| Formula | Case | Functional | Remark | Ground-state q_Bader(Ir) [e] | Bader atomic charge q(Ir) in the core-hole final state, hole charge counted [e] |
|---|---|---|---|---|---|
| bare Ir(111) | surface Ir atom (bonded to 9 Ir, and to Cl and Si of the adsorbate; level with the adsorbate-free surface's top heavy atom) beside reacted SiH2Cl2 (split into Cl2Si (on Ir) and 2 × H (on Ir)), coverage 0.98 per nm² | r2SCAN on r2SCAN+rVV10 geometries | other products may be lower | 0.03 | -0.13 |